r²SCAN+rVV10 run on Cs4LiAg3Te2S2(001) in P2, monoclinic finished: ionization potential (semilocal DFT) = 1.69 eV, E_vac − E_CBM (semilocal DFT) = 0.12 eV
r²SCAN run on Sc5Zr2Ta3Os10(011) in C2/m, monoclinic finished: surface energy γ = 3.0 J m-2
r²SCAN+rVV10 run on Cs2HgSnS4 in P21/c finished: orientationally averaged coefficient of linear thermal expansion αL at 300 K from fully quasiharmonic r²SCAN calculations = 31.8 ppm/K, proportion of the positive part of the thermal expansion coefficient α at 300 K cancelled by phonons with Grüneisen parameter γ < 0, from the r2SCAN functional = 1 %
r²SCAN run on Mg3N2 in R-3c finished: density ρ = 2.80 g/cm3, energy relative to the most stable decomposition products = 56 meV/atom, E_coh = 3.81 eV/atom [observed: Mg3N2 (Ia-3): density 2.71 g/cm³ (specific gravity), cohesive energy 439.58 kcal/mol (0 K)]
r²SCANh run on Ca7CuZn8O16 in Pmn21 finished: formation energy from the elements = -2.2 eV/atom
rev-vdW-DF2 run on RhBi3 in Pnma finished: net magnetization = 0.0 μB per atom
r²SCAN run on W7Zn in Cmme, orthorhombic finished: density ρ = 17.86 g/cm3, energy relative to the most stable decomposition products = 42 meV/atom, E_coh = 7.11 eV/atom, density of states at the Fermi level = 0.36 per eV per atom
HSEsol run on ZnGa2SnN4 in Pc, monoclinic finished: theoretical direct gap Eg^dir = 2.24 eV, theoretical band gap including spin-orbit coupling = 2.24 eV, density ρ = 6.53 g/cm3
r²SCAN run on Tl2Co5O10 in P-1, triclinic finished: average volume per atom = 13 Å^3/atom
r²SCAN run on SrTa2O6 in Imma finished: formation energy from the elements = -3.1 eV/atom
r²SCAN+U run on Ni13RuO14 in R-3, rhombohedral finished: modulus of elasticity in shear = 99 GPa, Young's modulus E = 258 GPa
r²SCAN+rVV10 run on K3O in P6_3/mcm, hexagonal finished: net magnetization = 0.0 μB per atom